Computed values

orthorhombic InPS3 in Immm, orthorhombic / PET-OMAD-S (machine-learned potential) / lowest optical-branch frequency at the BZ center (negative for an imaginary mode): 15.19 1/cm